Simulation summary

DD-PBE0 on HSE06 geometries predicts that a substitutional Ir impurity in Si (charge 0, spin 1/2, about C3v symmetry, nucleus: Si with 1 Ir at 2.31 Å and 3 Si at 2.35 to 2.39 Å, 2.31 Å from the atom with the most spin, mean of 3 alike) (remark: rough, as it's sensitive to the k-mesh; the isotropic part lacks core polarization) has an isotropic HFCC of ²⁹Si of -1.80 MHz and an anisotropic ²⁹Si hyperfine constant b (A∥ = a + 2b) of -2.70 MHz.

DD-PBE0 on HSE06 geometries gives P on C's site next to a vacancy of C in 4H-SiC [P63mc] (4H polytype, charge +2, spin 1/2, on the quasi-cubic site of C and the quasi-cubic site of C, about C1 symmetry, nucleus: Si with 3 C at 1.83 to 1.87 Å, with the most spin) (remark: the isotropic part lacks core polarization) an isotropic HFCC of ²⁹Si of -99.4 MHz and an anisotropic ²⁹Si hyperfine constant b (A∥ = a + 2b) of -22.0 MHz.

DD-PBE0 on HSE06 geometries gives the Ga–C complex (Ga_Si–C_Si) in low quartz (SiO₂) (charge 0, spin 1/2, about C1 symmetry, nucleus: Si with 4 O at 1.60 to 1.66 Å, 1.66 Å from the atom with the most spin) (remark: the isotropic part lacks core polarization) an isotropic HFCC of ²⁹Si of 41.8 MHz and an anisotropic ²⁹Si hyperfine constant b (A∥ = a + 2b) of -0.77 MHz.

PBEsol on HSE06 geometries gives Mg on Si's site in beta-Si3N4 [P63/m] (charge 0, spin 1, about Cs symmetry, nucleus: Si with 4 N at 1.72 to 1.74 Å, 1.74 Å from the atom with the most spin) (remark: the isotropic part lacks core polarization) an isotropic HFCC of ²⁹Si of 10.7 MHz and an anisotropic ²⁹Si hyperfine constant b (A∥ = a + 2b) of -0.13 MHz.

r2SCAN on HSE06 geometries predicts that P substituting for Si in sinoite (Si₂N₂O) (charge -2, spin 1/2, about C1 symmetry, nucleus: Si with 1 O at 1.63 Å and 3 N at 1.72 to 1.76 Å, 3.13 Å from the atom with the most spin) (remark: this charge is never the stable one; the isotropic part lacks core polarization) has an isotropic HFCC of ²⁹Si of -12.2 MHz and an anisotropic ²⁹Si hyperfine constant b (A∥ = a + 2b) of -1.48 MHz.